Calculations on Bi2Ge3Se6 (space group R3m) with vdW-DF-cx yield a density of 6.73 g/cm³, an energy above competing phases of 45 meV/atom and a states at Fermi level of 0.20 per eV per atom.
With DFT (r2SCAN), we obtain for hexagonal LiCu$_{2}$Sn (space group P6$_{3}$/mmc, No. 194) a density of 6.98 g/cm³, an energy above competing phases of 14 meV/atom, a cohesive energy of 3.33 eV/atom and a states at Fermi level of 0.21 per eV per atom.